1. HgBaS₂ (Pmc2₁): the study of doping limits (r2SCAN, against HSE06's band edges) p-type doping limit relative to the valence band maximum 0.47 eV, n-type Fermi-level pinning position below the conduction band edge 0.10 eV, lower of the n-type and p-type doping limits 0.10 eV
2. Hf₂GeSi (Pmma): r²SCAN modulus of elasticity in shear 85 GPa, E 214 GPa
3. Al₆GaFe₄ (I4mm): r²SCAN V/N 13.6 A^3/atom
4. Nb₁₆Sr₆NaCsO₃₂ (Pm): r2SCANh net magnetization 0.00 μB/atom
5. PdPtSe2 (P21/c), neutral Se vacancy: r²SCAN change in total supercell magnetisation on introducing a vacancy 0.00 Bohr magnetons
6. Fe₃Mn₃As₂S (P-62m): r²SCAN V/N 14.0 A^3/atom
7. lithium orthovanadate (I-42m): r2SCAN+U net magnetization 0.00 μB/atom
8. SnCuCsS₃ (C2/c): r2SCAN+rVV10 net magnetization 0.00 μB/atom
9. ZrVSi (P4/nmm): GGA-PBEsol density 5.92 g/cm^3, ΔE vs. competing phases -46 meV/atom, electronic DOS g(EF) 0.49 per eV per atom
10. Ti₃O (P-31c), (0001) facet: r2SCAN+rVV10 surface energy σ 2.23 J m⁻²
11. AlInCl₄ (P2₁/c), (010) facet: r²SCAN IP 7.32 eV
12. Al₁₂Ba₇NaKO₂₄Te (Pm): r²SCAN net magnetization 0.00 μB/atom
13. Y3PuGe3 (R3c): r²SCAN net magnetization 0.00 μB/atom
14. Ba2N (R-3m): r2SCAN+rVV10 barrier height for layer gliding 0.13 meV/Å^2, barrier height for layer gliding (at the higher-barrier gap where there are two) 0.13 meV/Å^2
15. WHfMgN₄ (P4₁22): r²SCAN modulus of elasticity in shear 110 GPa, E 278 GPa
16. hexagonal lanthana (P-3m1): r2SCAN+rVV10 density 6.66 g/cm^3, energy of cohesion 7.14 eV atom⁻¹ [measured: density = 6.51 g/cm³ (theoretical full density), cohesive energy = 7.052 eV per atom (heats of formation)]